Calculated properties

quartz (silicon(IV) oxide) (P3221, #154), Mg–Na defect pair (Mg_Si–Na_i), charge 0, spin 1/2, about C1 symmetry, nucleus: Si with 4 O at 1.60 to 1.64 Å, 1.64 Å from the atom with the most spin; HSE06 (remark: the isotropic part lacks core polarization); ²⁹Si a_iso 19.4 MHz; ²⁹Si dipolar hyperfine coupling T (A∥ = a_iso + 2T) -1.43 MHz
clean Si0.25Ge0.75(001)-(2×1) surface, band of the bend of SiH bonded to two Ge and Si (2 modes per cell) at the reacting site after the step SiH3CH3(g) → SiH2CH3* + H* (at the two atoms of one dimer (bare Si and bare Si)), 2.5 nm² cell; PBEsol (remark: not checked against measurements; the product may have lower forms); infrared band strength per cell for out-of-plane polarisation 0.1 km/mol
ZrO2 (zirconium(IV) oxide) (P42/nmc, #137), Ce-on-Zr substitution (Ce_Zr); HSE06 (remark: this charge state isn't settled); nearest-neighbour distance d_NN of Ce (neighbour: O), charge +2 2.17 Å; Ce off-site displacement, q = +2 0.06 Å
regular Si–O bond near the interface in a HfO2/SiO2/Si(110) stack, 1.0 Å into the amorphous SiO2 from interface 1, the upper (110) face of Si against SiO2, total charge 0, reaction: among the atoms of Si-O + HF, a step that breaks O-H and F-H and forms O-H, Si-F, O-Hf and Si-F; HSE06 (remark: one path at one site in one model; an end point may not be fully relaxed; not checked against measurements); relative energy of the initial state (zero: separated neutral site and HF gas molecule) 0.09 eV; final-state energy relative to the isolated neutral site and gas-phase HF 0.57 eV
a shorted capacitor of polar (Pca21) Hf0.5Zr0.5O2 (001) between O-ended IrO2(100) electrodes, 6 cation planes thick, ordered alloy, rutile IrO2 strained to fit the film, abrupt single-domain model, polarization counted from cubic fluorite, polarity named as it started, at the interface that the polarization points toward; r2SCAN+rVV10 (remark: not checked against measurements; the film distorted out of its phase; the film reconstructed here); areal density of contacts between zirconium in the film and iridium in the electrode 7.6 per nm²; minimum Zr(film)–Ir(electrode) interatomic distance d_min 2.99 Å; average Zr(film)–Ir(electrode) contact distance 3.29 Å
plasma-free ALD of Rh metal on Rh(100) with the Rh(I) precursor CpRh(CO)2 and H2, doses: 10 Pa for 2 s then 100 Pa for 10 s, with 5 s purges; a mean-field microkinetic model on r2SCAN+rVV10//rev-vdW-DF2 (worse than guessing on published processes) (remark: this model missed its lab check; the precursor already loosens a ligand as it lands; the model has no sink for the precursor's carbon, so any that stays limits growth; no sign that the precursor is stable; the window has gaps); highest temperature of the ALD window, scanned from 50 to 400 °C 400 °C
CH3CH(CH3)OH(ads) on Ru(0001) precovered with cyclopentadienyl (Cp) groups at 1.9 per nm², 1.59 nm² cell; rev-vdW-DF2; q_ads (Bader) -0.04 e; adsorbate-induced work function change -0.31 eV; top harmonic vibrational frequency of the adsorbed species 3322 1/cm
monoclinic gallium sesquioxide, C–Zn defect pair (C_O–Zn_Ga), in its lowest form at each charge; r2SCAN (remark: not checked against measurements); lowest diagonal component of the elastic dipole tensor in its principal axes, for charge state +3 and a Fermi level at the valence band edge (positive if it swells the crystal) 2.8 eV; second-largest principal value of the elastic dipole tensor P_ij at q = +3 with the Fermi level at the valence band edge (positive sign for expansion) 8.9 eV; most positive principal value of the elastic dipole tensor for charge state +3, Fermi level pinned at the VBM (positive for an expansive defect) 13.1 eV
alpha-aluminum(III) oxide, Ca–Mg defect pair (Ca_Al–Mg_Al), in its lowest form at each charge; HSE06 (remark: not checked against measurements); P_min (q = 0), lowest principal value of the elastic dipole tensor P_ij (P > 0 for expansion) 24.1 eV; P_2 (q = 0), elastic dipole tensor eigenvalue with P_1 ≤ P_2 ≤ P_3 (positive for expansion) 27.6 eV; largest principal value of the elastic dipole tensor in charge state 0 (positive for lattice expansion) 36.4 eV
the reaction Mo(acac)3* → Mo(acac)2* + acac* on Mo(110) precovered with 4.6 CH3 per nm², 1.75 nm² cell, acac: acetylacetonate; harmonic transition-state theory on rev-vdW-DF2 (remark: this method missed its lab check on clean surfaces' barriers; any barrier to entering the layer is left out; may be too fast, as any rise to the separated fragments isn't counted); log10 of the unblocked reaction probability per gas-surface encounter at 300 °C (no blocking by the layer) 0.0
a-In–Ga–Zn–O with cation ratio In:Ga:Zn = 1:1:2, Zn atom (bonded to 4 O at 1.94 to 2.14 Å) (the higher in coupling of 2 such), defect-free, quenched sample 7; LAK on r2SCAN geometries (remark: such values missed their lab check; a learned potential made the glass); nuclear quadrupole coupling constant C_Q of ⁶⁷Zn 25.4 MHz
wurtzite GaN (P63mc), Mn on Ga's site next to Si on Ga's site, charge +1, spin 2, about Cs symmetry, nucleus: Ga with 4 N at 1.93 to 1.95 Å, 3.23 Å from the atom with the most spin, mean of 2 alike; r2SCAN on HSE06 geometries; nuclear quadrupole coupling constant (NQCC) of gallium-69 -2.41 MHz; Voronoi spin population of the atom 0.014 electrons
β-Si3N4(0001) with a NH2 coverage of 6.0 nm⁻² and a NH coverage of 6.0 nm⁻², etch step (*N)2(*NH)Si(NH2) + HF(g) + NH3(g) → (*N)(*NH)SiF(NH2) + *NH + NH3(g) (HF breaking the Si-N back bond (to *N), with NH3 as the proton's relay), 1.50 nm² cell; HSE06-D3(BJ)//r2SCAN+rVV10 (remark: r2SCAN+rVV10 missed its lab check on barriers); barrier for the reverse step, starting from an intermediate 0.32 eV
TaP (I41md), free-standing 1.14 nm thick (001) film, 8 atomic layers, unlike faces with the top one Ta-terminated, with 9 O atoms/nm² adsorbed in an ordered layer on the top face; PBEsol on rescaled r2SCAN geometries (remark: not checked against measurements); adsorption energy per O atom relative to ½ O2 (negative = bound, no ZPE) -4.62 eV
zircon-type ZrSiO4, La–La defect pair (La_Zr–La_Zr), charge +2, spin 2, about C2 symmetry, nucleus: O with 1 Si at 1.67 Å and 2 Zr at 2.24 to 2.32 Å, 5.67 Å from the atom with the most spin, mean of 2 alike; HSE06 (remark: the defect's images may have set the spin's place); isotropic hyperfine interaction with the oxygen-17 nucleus -14.6 MHz; anisotropic ¹⁷O hyperfine coupling constant b (A∥ = a + 2b) -16.7 MHz; ¹⁷O NQCC -5.33 MHz; EFG asymmetry parameter η 0.86; Voronoi spin population of the atom 0.407 electrons; spin-up minus spin-down s occupation in the atom's PAW sphere 0.010 electrons
GeSi3 (P-4m2, #115), Sc-on-Ge substitution (Sc_Ge), an ordered alloy; DD-RSH-CAM (remark: a charge may not be stable; this method missed its lab check on levels); classical barrier for electron capture by multiphonon emission at a center of charge 0 0.26 eV
the gas-phase protolysis Ta(OH)2Br3 + H2O → Ta(OH)3Br2 + HBr; transition-state theory with Eckart tunneling on r2SCAN-D4//ωB97X-D3(BJ) (remark: the same calculation in ωB97M-V missed its lab check on rates; a lower saddle may exist); log10 rate constant (cm3 molecule-1 s-1, 100 °C, high-P limit) -12.8; log10 rate constant (cm3 molecule-1 s-1, 200 °C, high-P limit) -13.1; log10 rate constant (cm3 molecule-1 s-1, 300 °C, high-P limit) -13.3; log10 rate constant (cm3 molecule-1 s-1, 400 °C, high-P limit) -13.4
Si(100)-(2×1), with one Cl on each dimer atom, surface Cl atom (bonded to Ti of the adsorbate; 2.8 Å above the adsorbate-free surface's top heavy atom) beside reacted TiI4 (split into ClI3Ti (with Cl from the slab, with no bond to the surface) and I (on Si)), coverage 0.85 per nm²; r2SCAN ΔSCF on r2SCAN+rVV10 geometries (remark: its lab check passed, but had no case like this; other products may be lower); BE(Cl 2p3/2) relative to E_vac of the surface prior to adsorption (single-line experimental calibration) 204.55 eV
NiAl (nickel monoaluminide) (Pm-3m, #221), randomly placed F atoms on Ni sites, 6.1 per 100 lattice sites, or 12% of the Ni sites; PBEsol (remark: many defects may have changed form on relaxing); typical nearest-neighbour F–F separation 3.64 Å; typical separation of F from its nearest Ni neighbour 2.60 Å; typical separation of F from its nearest Al neighbour 1.94 Å; typical nearest-neighbour Ni–Ni separation 2.77 Å; typical separation of Ni from its nearest Al neighbour 2.43 Å; typical nearest-neighbour Al–Al separation 2.82 Å
diffusion of the interstitial Cu along the Σ11 (113)[1-10] symmetric tilt grain boundary in rock-salt TiN; PBEsol (remark: not checked against measurements; a path might leave an antisite behind); energy barrier to migration along [33-2] 2.89 eV; lowest-direction migration energy relative to bulk -0.59 eV; migration barrier in the easiest direction minus the bulk's, plus the segregation energy -8.05 eV
gaseous Co(acac)(C4H6), name: (acetylacetonato)(butadiene)cobalt; PBE0-D3(BJ)//ωB97X-D3(BJ) (remark: not checked against measurements; a ground state's spin is unsure); adiabatic ionization energy (AIE) 6.54 eV; adiabatic electron affinity (AEA) 0.44 eV; vertical detachment energy of the anion 1.48 eV
a-In–Ga–Zn–O with cation ratio In:Ga:Zn = 2:1:1, O atom (neighbours Ga at 1.89 Å (which has 5 O), Zn at 2.10 Å (5 O), In at 2.16 Å (5 O), In at 2.37 Å (6 O)), defect-free, quenched sample 5, 1 eV broadening, energy scale calibrated to ZnO's measured peak; r2SCAN with half a core hole (remark: not checked against measurements; a learned potential made the glass); peak absorption cross section at the oxygen K edge (1st peak out of 3) 0.85 Mb; σ_peak (O K-edge, 2nd of 3 peaks) 0.93 Mb; absolute height of the 3rd of 3 oxygen K-edge absorption peaks 0.94 Mb
a bilayer of PtSSe (S-Pt-Se from the bottom) on PtS2 in AbC AbC stacking, sites lettered from the bottom, anions in capitals, strained to a common lattice; optB86b-vdW (remark: not checked against measurements); VBM relative to the vacuum level above -4.996 eV; conduction band minimum relative to the top vacuum level -4.382 eV
CuI (copper monoiodide) (F-43m, #216), in shear on (111) along [1-10], other stresses relaxed; PBEsol (remark: not checked against measurements; another distortion may set in much earlier); engineering shear strain γ at the ideal shear strength 38.5 %